DFT-PBEsol predicts that the (10-10) surface of Hf2ZrC2N [P-3m1] (11.3 Å film) has a density of states within about 0.2 eV of the Fermi energy of 0.404 states/eV per atom.

DFT-PBEsol gives the (010) surface of Au6CuAl2 [Fmmm] (11.2 Å film) a density of states within about 0.2 eV of the Fermi energy of 0.293 states/eV per atom.

BEEF-vdW gives an Al3Co(0001) slab [P63/mmc] (15.0 Å film) a density of states within about 0.2 eV of the Fermi energy of 0.525 states/eV per atom.

DFT-PBEsol gives an Al4CoIr2(0001) slab [R-3m] (19.9 Å film) a density of states within about 0.2 eV of the Fermi energy of 0.515 states/eV per atom.

DFT-PBEsol gives a L21 InPd2Gd(110) slab (9.5 Å film) a density of states within about 0.2 eV of the Fermi energy of 0.636 states/eV per atom, a spin polarization near EF of -12.04 % and a largest local magnetic moment (spin contribution) of 6.962 μB.

r2SCAN+SOC gives a Ga4AgCa(110) slab [C2/m] (15.3 Å film) a density of states within about 0.2 eV of the Fermi energy of 0.350 states/eV per atom.

DFT-r2SCAN gives a Fe2Si(10-10) slab [P-62m] (5.6 Å film) a density of states within about 0.2 eV of the Fermi energy of 0.649 states/eV per atom, a spin polarization near EF of -34.42 % and a largest local magnetic moment (spin contribution) of 2.791 μB.

DFT-HSE06 predicts that HfTaCN [P3m1] has a density of states within about 0.2 eV of the Fermi energy of 0.157 states/eV per atom and an average vF of 5.331 10⁵ m/s.

DFT-PBEsol gives the (100) surface of FePtCu [Imm2] (5.4 Å film) a density of states within about 0.2 eV of the Fermi energy of 0.707 states/eV per atom and a largest local magnetic moment (spin contribution) of 3.070 μB.

DFT-r2SCAN gives a Ni3RuY4(110) slab [P4/mmm] (4.7 Å film) a density of states within about 0.2 eV of the Fermi energy of 0.815 states/eV per atom.

vdW-DF3-opt2 gives Hf6CN2 [P-31m] a density of states within about 0.2 eV of the Fermi energy of 0.872 states/eV per atom.

MS-PBEl predicts that an Al3Pd2Nb(101) slab [P4/mmm] (11.3 Å film) (remark: doubtful) has a density of states within about 0.2 eV of the Fermi energy of 0.436 states/eV per atom.

BEEF-vdW predicts that a (110) film of NiRh2Cs2S4 (about 8 Å thick (on the ordered crystal's own axes), with O for the outermost S) has a density of states within about 0.2 eV of the Fermi energy of 0.556 states/eV per atom, a spin polarization near EF of 5.03 % and a largest local magnetic moment (spin contribution) of 0.446 μB.

r2SCAN+SOC predicts that a Mo3Ti2(11-20) slab [R-3m] (11.0 Å film) has a density of states within about 0.2 eV of the Fermi energy of 1.005 states/eV per atom.

DFT-r2SCAN gives the (110) surface of TiMnAl2 [P4/mmm] (3.9 Å film) a density of states within about 0.2 eV of the Fermi energy of 0.479 states/eV per atom, a spin polarization near EF of -24.53 % and a largest local magnetic moment (spin contribution) of 3.994 μB.

vdW-DF-cx gives Ga4Ir5Ru [P4/mmm] a density of states within about 0.2 eV of the Fermi energy of 0.505 states/eV per atom.

MS-PBEl predicts that the (11-20) surface of CaPtGa [P-6m2] (4.3 Å film) (remark: doubtful) has a density of states within about 0.2 eV of the Fermi energy of 0.518 states/eV per atom.

PBEsol+SOC gives RbTmO2 [R-3m] a density of states within about 0.2 eV of the Fermi energy of 1.479 states/eV per atom, a largest local magnetic moment (spin contribution) of 1.636 μB and a highest atom-resolved orbital moment mL in absolute value of 2.758 μB.

DFT-HSE06 predicts that an AlAu3Pd4(100) slab [I4/mmm] (4.1 Å film) (remark: doubtful) has a density of states within about 0.2 eV of the Fermi energy of 0.170 states/eV per atom.

DFT-HSE06 predicts that the (110) surface of CrPd4 [I4/m] (12.9 Å film) (remark: not the ground state) has a density of states within about 0.2 eV of the Fermi energy of 0.517 states/eV per atom, a spin polarization near EF of 54.89 % and a largest local magnetic moment (spin contribution) of 3.606 μB.

DFT-PBEsol gives the (010) surface of USi [Pnma] (7.0 Å film) a density of states within about 0.2 eV of the Fermi energy of 2.163 states/eV per atom and a spin polarization near EF of 22.77 %.

mBEEF gives a Ru3V2Zr(110) slab [P4/mmm] (6.3 Å film) a density of states within about 0.2 eV of the Fermi energy of 1.012 states/eV per atom.

DFT-PBEsol predicts that a Ni3Fe2Mn(010) slab [Amm2] (5.2 Å film) has a density of states within about 0.2 eV of the Fermi energy of 1.181 states/eV per atom and a largest local magnetic moment (spin contribution) of 3.723 μB.

r2SCAN+rVV10 gives a Ni2CoTe2(110) slab [Ibam] (10.3 Å film) a density of states within about 0.2 eV of the Fermi energy of 0.695 states/eV per atom.